wurtzite ZnS with Cd on 50% of the cation sites, stress-free, one quasi-random Zn24Cd24S48 cell / DFT-HSE06 (remark: not checked against measurements) / static dielectric tensor component ε11 = ε22 at constant strain (3 ∥ c) 8.47 / static relative permittivity εr along c at constant strain 9.01 / ε∞,⊥ 5.11 / ion-clamped dielectric constant parallel to c 5.19
wurtzite ZnO:Sn with 2.08% cation-site substitution and 2.08% of cation sites vacant for charge compensation, relaxed lattice parameters and positions (zero stress), one Zn₄₆SnO₄₈ SQS, no configurational averaging / r2SCAN+rVV10 (remark: not checked against measurements) / static dielectric tensor component ε11 = ε22 at constant strain (3 ∥ c) 8.95 / static relative permittivity εr along c at constant strain 9.99